{"compound": "surface step chd* → cyclo[CH2CHCHCHCHCH]* + H* on the Ru(0001) surface carrying 7.9 preadsorbed CO per nm²", "system": "1.02 nm² cell, chd: 1,3-cyclohexadiene", "method": "RPBE//rev-vdW-DF2", "remark": "any barrier to entering the layer is left out", "transition-state energy relative to the gas-phase reactant [eV]": 1.54}
{"compound": "CH3CH2OH* → CH3CH2O* + H* on Ir(111) precovered with 2.9 PF3/nm²", "system": "slab area 1.03 × 10⁻¹⁴ cm² per cell", "method": "rev-vdW-DF2", "remark": "this method missed its lab check on clean surfaces' barriers; any barrier to entering the layer is left out", "transition-state energy relative to the gas-phase reactant [eV]": -0.15}
{"compound": "NH3* → NH2* + H* on Mo(110) precovered with 1.8 CH2CHCHCH2/nm²", "system": "slab area 1.12 × 10⁻¹⁴ cm² per cell", "method": "RPBE//rev-vdW-DF2", "remark": "the layer has a lower arrangement that the search missed; any barrier to entering the layer is left out", "transition-state energy relative to the gas-phase reactant [eV]": 0.43}
{"compound": "Rh(Me-amd)(CO)2* → Rh(CH3NC(CH3)NCH2)(CO)2* + H* on Rh(111) with 5.1 C2H5 nm⁻² preadsorbed", "system": "1.57 nm² cell, Me-amd: N,N'-dimethylacetamidinate", "method": "optB88-vdW//rev-vdW-DF2", "remark": "the same calculation in rev-vdW-DF2 missed its lab check on clean surfaces' barriers; any barrier to entering the layer is left out", "transition-state energy relative to the gas-phase reactant [eV]": -0.36}
{"compound": "reaction Ni(CH2CHCH2)(Cp)* → Ni(cyclo[CCHCHCHCH])(CH2CHCH2)* + H* on Ni-terminated δ-Ni2Si(100) (axes b < a < c) precovered with 5.7 CH3 per nm²", "system": "slab area 1.05 × 10⁻¹⁴ cm² per cell", "method": "r²SCAN+rVV10//rev-vdW-DF2", "remark": "the same calculation in rev-vdW-DF2 missed its lab check on clean surfaces' barriers; the layer rearranges into a higher form than its reference, and a lower one may exist; the barrier may be too low, as DFT didn't follow the whole path; any barrier to entering the layer is left out", "transition-state energy relative to the gas-phase reactant [eV]": -0.21}
{"compound": "reaction SiH2I2* → SiHI2* + H* on Si-terminated tetragonal MoSi2(112) precovered with 4.0 PF3 per nm²", "system": "slab area 1.24 × 10⁻¹⁴ cm² per cell", "method": "RPBE//rev-vdW-DF2", "remark": "the layer has a lower arrangement that the search missed; the surface itself rearranges; the layer rearranges into a lower form than its reference; the search may have missed a lower arrangement of the layer; only an estimate, as no saddle converged", "transition-state energy relative to the gas-phase reactant [eV]": 1.85}